DFT-r2SCAN predicts that In2Pd4MgSc (space group R-3m, rhombohedral) has a formation energy of -0.79 eV per atom.
DFT-r2SCAN predicts that SnAlPt5 (space group P4/mmm, tetragonal) has a formation energy of -0.58 eV per atom.